* HCOOH* dissociation into HCO* and OH* on Ru(10-15) with 5.9 preadsorbed C2H5 per nm², 1.35 nm² cell: rev-vdW-DF2 (remark: this method missed its lab check on clean surfaces' barriers; the layer has a lower arrangement that the search missed; the barrier may be too high, as the path starts above the reactants' lowest state; the layer rearranges into a higher form than its reference, and a lower one may exist; the search may have missed a lower arrangement of the layer) energy of the transition state less that on the clean surface, both relative to the gas 1.09 eV